Computed values

α-cristobalite SiO2(101) with 4.9 single silanols per nm², band of the Si-O stretch of O bonded to Hf and Si (mixed with the bend of OH bonded to Si; the higher in wavenumber of 2 such; one mode per cell) at the reacting site after the step Hf-O-H* + SiH(NMe2)3 → Hf-O-SiH(NMe2)2* + HNMe2 (earlier: HfCl4 binds at O-H and loses Cl as HCl, then H2O replaces the grafted group's Cl with OH, releasing HCl (three times)), 1.6 nm² cell by rev-vdW-DF2 (remark: the product may have lower forms) → mean length of the stretching bonds 1.617 Å